{"formula": "HfTi2SiO8", "sg": "P2, monoclinic", "case": "point defect Va_Ti (q = 0) (site 1 of 2), 24 atoms per supercell", "xc": "DFT-HSE06", "calculated energy separation between the highest filled and lowest empty states [eV]": 1.392, "net spin magnetic moment per cell [Bohr magnetons]": 4, "maximum atom-resolved spin moment [Bohr magnetons]": 0.722}
{"formula": "PtCu6", "sg": "R-3, rhombohedral", "xc": "PET-OMAD-S (machine-learned potential)", "cell volume per atom [A^3/atom]": 11.9}
{"formula": "YInBi2", "sg": "P4/mmm", "case": "(110) surface, 5.9 Å film", "xc": "DFT (LDA)", "work function Φ [eV]": 4.21}
{"formula": "HfPtSe3Te", "sg": "Cm, monoclinic", "xc": "r2SCAN+D3(BJ)", "average interlayer spacing [angstrom]": 6.346}
{"formula": "Ba2ZrTiO6", "sg": "Fm-3m", "case": "neutral Zr-on-Ti antisite, 40-atom cell, from the pure elements", "xc": "DFT-PBEsol", "defect formation enthalpy ΔHf [eV]": -0.36}
{"formula": "Mg4Zr3TiO12", "sg": "P-1, triclinic", "xc": "DFT-HSE06", "remark": "doubtful: the cell and its end members may not have kept one structure", "E_mix (ref. MgTiO3 and MgZrO3, both Pnma) [meV/atom]": 9.860}
{"formula": "HfSb2 (010)", "sg": "Pnnm, orthorhombic", "case": "18.7 Å thick", "xc": "DFT-PBEsol", "electronic DOS in a window of about ±0.2 eV centered on the Fermi energy [states/eV per atom]": 0.478}
{"formula": "Li2SrSiO4", "sg": "I-42m, tetragonal", "xc": "DFT-HSE06", "calculated widest band gap in the vicinity of the Fermi level [eV]": 6.947, "calculated energy separation between the highest filled and lowest empty states [eV]": 6.947}
{"formula": "Ca2GeSiN4", "sg": "I-4, tetragonal", "case": "point defect Ga_Si, substituted fraction x = 1/4", "xc": "SevenNet-0 (machine-learned potential)", "ΔE_sub [eV]": 2.68}
{"formula": "hexagonal YH3O3 (10-10)", "case": "10.8 Å thick", "xc": "DFT-r2SCAN", "surface energy γ [J/m²]": 0.36}
{"formula": "SrPtZn", "sg": "P-6m2", "case": "(11-20) surface, 4.3 Å film", "xc": "DFT-HSE06", "remark": "doubtful", "electronic DOS in a window of about ±0.2 eV centered on the Fermi energy [states/eV per atom]": 0.326}
{"formula": "MgCo", "sg": "Fd-3m, cubic", "xc": "DFT-HSE06", "remark": "doubtful", "heat of formation [eV/atom]": -0.06}
{"formula": "TiVO4", "sg": "Pmc21, orthorhombic", "case": "point defect Va_O (q = 0) (next to 2 Ti and 1 V), 24 atoms per supercell", "xc": "DFT-HSE06", "remark": "doubtful", "calculated widest band gap in the vicinity of the Fermi level [eV]": 1.315}
{"formula": "RhCoNiAl", "sg": "I-4m2, tetragonal", "case": "point defect Li_Ni, substituted fraction x = 1/8", "xc": "DFT-PBEsol", "remark": "doubtful: the cell's symmetry or starting geometry may have kept it from a lower structure", "electronic DOS in a window of about ±0.4 eV centered on the Fermi energy [states/eV per atom]": 0.918, "near-EF spin polarization [%]": -56.19, "net spin magnetic moment per cell [Bohr magnetons]": 15.19, "maximum atom-resolved spin moment [Bohr magnetons]": 1.230}
{"formula": "Sc4Pd2AgIn (10-10)", "sg": "R-3m, rhombohedral", "case": "6.8 Å thick", "xc": "DFT-r2SCAN", "surface energy γ [J/m²]": 1.33}
{"formula": "tetragonal PbTiO3", "sg": "P4mm, tetragonal", "case": "point defect P_Ti, substituted fraction x = 1/8", "xc": "DFT-HSE06", "remark": "doubtful: it includes the strain energy of another functional's geometry", "ΔE_sub [eV]": 5.80}
{"formula": "Cu3AsS4", "sg": "I-42m", "case": "Pb substituting for Cu (site 1 of 2), 1 in 15", "xc": "MACE-MPA-0 (machine-learned potential)", "ΔE_sub [eV]": 0.69}
{"formula": "ZrTi3NbN5", "sg": "R3m, rhombohedral", "xc": "DFT-r2SCAN", "cell parameter a [angstrom]": 3.065, "length of lattice vector c [angstrom]": 37.77}
{"formula": "BaLaAuTe3", "sg": "P21/m", "case": "neutral Te vacancy (next to 2 Ba and 3 La), 24-atom cell", "xc": "DFT-PBEsol", "remark": "doubtful: the moment doesn't fit the electron count, so bands are partly filled on this k-mesh", "net spin magnetic moment per cell [Bohr magnetons]": 1.25, "maximum atom-resolved spin moment [Bohr magnetons]": 0.103}
{"formula": "ScMo5", "sg": "Cmmm, orthorhombic", "case": "point defect Sc_Mo (q = 0) (next to 6 Mo and 2 Sc), 36 atoms per supercell", "xc": "mBEEF", "electronic DOS in a window of about ±0.4 eV centered on the Fermi energy [states/eV per atom]": 0.691}
{"formula": "Co2ZrSi2", "sg": "I4/mmm, tetragonal", "case": "point defect In_Co, substituted fraction x = 1/10", "xc": "DFT (LDA)", "remark": "doubtful: it includes the strain energy of another functional's geometry", "ΔE_sub [eV]": 3.39}
{"formula": "NiAs-type AlP", "sg": "P63/mmc, hexagonal", "case": "point defect Ag_Al, substituted fraction x = 1/24", "xc": "DFT-PBEsol", "electronic DOS in a window of about ±0.4 eV centered on the Fermi energy [states/eV per atom]": 0.240}
{"formula": "Ru2RhAl3", "sg": "P4/mmm", "case": "Ag substituting for Rh, 1 in 4", "xc": "r2SCAN+rVV10", "electronic DOS in a window of about ±0.4 eV centered on the Fermi energy [states/eV per atom]": 0.481}
{"formula": "Ag2HfCl6", "case": "point defect Pb_Ag in a sheet, substituted fraction x = 1/8", "xc": "DFT-PBEsol", "ΔE_sub [eV]": 0.21}
{"formula": "Zr5Te4", "sg": "I4/m", "case": "P substituting for Te, 1 in 12", "xc": "HISS", "electronic DOS in a window of about ±0.4 eV centered on the Fermi energy [states/eV per atom]": 0.536}
{"formula": "PdZn7", "sg": "Fm-3m, cubic", "xc": "BEEF-vdW", "electronic DOS in a window of about ±0.4 eV centered on the Fermi energy [states/eV per atom]": 0.267}
{"formula": "FeGa4In", "sg": "I4/mcm, tetragonal", "xc": "vdW-DF2", "electronic DOS in a window of about ±0.4 eV centered on the Fermi energy [states/eV per atom]": 0.682, "near-EF spin polarization [%]": -38.02, "maximum atom-resolved spin moment [Bohr magnetons]": 1.889}
{"formula": "ZrSe2I2", "sg": "C2/m", "case": "sheet, 1 layer", "xc": "rVV10", "heat of formation [eV/atom]": -0.99}
{"formula": "CoAg3Zn4", "sg": "P4/mmm, tetragonal", "xc": "MACE-MPA-0 (machine-learned potential)", "cell volume per atom [A^3/atom]": 15.1}
{"formula": "Sc6Sb3AsSe2 (010)", "sg": "C2/m, monoclinic", "case": "5.9 Å thick", "xc": "DFT-PBEsol", "surface energy γ [J/m²]": 1.08}
{"formula": "MgMn2Rh3 (110)", "sg": "P4/mmm, tetragonal", "case": "8.5 Å thick", "xc": "DFT-PBEsol", "surface energy γ [J/m²]": 2.06}
{"formula": "3R-LaCuO2", "case": "point defect Cr_Cu, substituted fraction x = 1/8", "xc": "PBEsol+DMFT", "highest long-lived on-site d-electron moment in the paramagnetic (PM) phase [Bohr magnetons]": 4.670, "maximum equal-time d-shell moment [Bohr magnetons]": 4.706}